ordered Mg0.5Cd0.5 (P4/mmm, #123)
functional: r2SCAN meta-GGA
formation energy: -0.09 eV per atom
expt.: CdMg (Pmma): formation enthalpy = -16.7 kJ/mol (298 K)

Pt2Li3Sb2 (R-3m, #166), non-spin-polarized
functional: r2SCAN meta-GGA
formation energy: -0.71 eV per atom

beta-Cu4BaS3
functional: r²SCAN+rVV10
formation energy: -0.76 eV per atom

AgTaS2 (R3m)
functional: r2SCAN meta-GGA
formation energy: -0.84 eV per atom

TlBiCl4 (P2/c)
functional: r²SCAN+rVV10
formation energy: -1.23 eV per atom

Ba2SiAs4 (I-42d)
functional: r2SCAN meta-GGA
formation energy: -0.91 eV per atom

Sn2O3 (Pmn2_1, #31)
functional: r²SCAN+rVV10
formation energy: -1.70 eV per atom

Tl2TeO3 (P63)
functional: HSE06 hybrid DFT
formation energy: -0.81 eV per atom

TlInSiF6 (P3m1)
functional: r²SCAN+rVV10
formation energy: -2.83 eV per atom

PdKRbP2 (Cmcm, #63)
functional: r2SCAN meta-GGA
formation energy: -0.65 eV per atom

Ir2Y2C (Pmmm, #47)
functional: r²SCAN+rVV10
formation energy: -0.60 eV per atom

RbIBr2 (R-3m, #166)
functional: rev-vdW-DF2
formation energy: -0.95 eV per atom